NiSc6S5 (space group C2/m) | r2SCAN | shear modulus G 62 GPa | Young's modulus (Y) 152 GPa
brownmillerite Ca₂Al₂O₅, (010)-oriented surface | r2SCAN | surface formation energy 1.62 J m-2
WPt (space group P2/m), (001)-oriented surface | PBEsol | electron work function 4.78 eV
Hf₁₁N₁₅ (space group C2/m), (100)-oriented surface | r2SCAN | surface formation energy 1.38 J m-2